First-principles data

r2SCAN+rVV10 gives ZnBe$_{2}$Te$_{3}$ (space group Imm2) a bulk modulus of 58 GPa.